Calculated properties

formula	space group	case	theory	remark	result
NaAgSe	P4/nmm	1 + 1 superlattice	PBEsol+D3(BJ)	doubtful: the gap is so narrow that the bands may be inverted	CBM effective mass 0.06 m_e
trigonal YLuO3	P-3m1	2/2 superlattice	GGA-PBE	-	ρ_calc 7.840 g/cm³; average distance from each atom to its closest neighbor 2.249 Å; a-axis lattice constant 3.618 Å; unit cell dimension c 11.65 Å; Y–neighbour distance averaged over the 7 closest atoms 2.371 Å; Lu–neighbour distance averaged over the 7 closest atoms 2.336 Å
orthorhombic Li2AgAuPd2O4	Pmm2	1/1 superlattice	SevenNet-0 (machine-learned potential)	-	E_form -0.67 eV per atom
Pt3Se4Te2	-	2D form, bilayer, 0° twist, Se atop Se	PBE+D3(BJ)	doubtful	mean density of states in a window of roughly ±0.2 eV centred on EF 0.279 states/eV per atom